Computed values

## OH- and NH-terminated β-Si3N4(0001) (6.0 OH/nm², 6.0 NH/nm²), reaction N-H* + Hf(NMe2)4 → N-Hf(NMe2)3* + HNMe2 (Hf(NMe2)4 = tetrakis(dimethylamido)hafnium) at a full inhibitor layer of (dimethylamino)trimethylsilane (bound by SiMe3(NMe2) + H* → SiC3H9* + C2H7N; 2.0 per nm²), 1.50 nm² supercell, gas pressure 10 Pa
transition-state theory on HSE06-D3(BJ)//r²SCAN+rVV10 results
remark: not checked against measurements; from a constrained structure, not a true saddle; the final products' energy is unknown; the slab has a lower form; with estimated vibrations
log10 of the net rate per site in s⁻¹, ignoring competing reactions (150 °C): -66.7
log10 of the net rate per site in s⁻¹, ignoring competing reactions (250 °C): -54.5
log10 of the net rate per site in s⁻¹, ignoring competing reactions (350 °C): -46.2

## a-SiO2 with a surface OH coverage of 4.1 per nm², reaction O-[C6H15Si]* + Ru(EtCp)2 → O-Ru(EtCp)* + [C6H15Si]EtCp (Ru(EtCp)2 = bis(ethylcyclopentadienyl)ruthenium) at a full inhibitor layer of butyl(dimethylamino)dimethylsilane (bound by SiMe2(nBu)(NMe2) + H* → SiC6H15* + C2H7N; 2.1 per nm²), 1.45 nm² supercell, gas pressure 10 Pa
transition-state theory on r²SCAN+rVV10 results
remark: not checked against measurements; from a constrained structure, not a true saddle; one patch of a glass that a learned potential made; the final products' energy is unknown; the slab has a lower form; with estimated vibrations
log10 of the net rate per site in s⁻¹, ignoring competing reactions (150 °C): -47.5
log10 of the net rate per site in s⁻¹, ignoring competing reactions (250 °C): -39.1
log10 of the net rate per site in s⁻¹, ignoring competing reactions (350 °C): -33.3